At the r²SCAN+rVV10, quasi-harmonic to first order level, cubic aluminum antimonide shows a mean linear thermal expansion at 300 K by r2SCAN of 4.3 10⁻⁶/K, a mean linear thermal expansion from 300 to 1000 K by r2SCAN of 4.9 10⁻⁶/K, a mean Grüneisen parameter at 300 K by r2SCAN of 0.57 and a thermal pressure coefficient at 300 K by r2SCAN of 0.73 MPa/K. As measured, it has a linear thermal expansion coefficient of 4.1 10⁻⁶/K and a Grüneisen parameter of 0.6 (high-temperature value, thermal expansion).